DFT results

r2SCAN+rVV10 predicts that perovskite LaLuO3 ((001) film at +2% biaxial strain, space group P21/m) (remark: not checked against measurements) has a strain energy relative to the unstrained cell of 46.3 meV per formula unit and an average in-plane normal stress (positive in tension) of 5.2 GPa.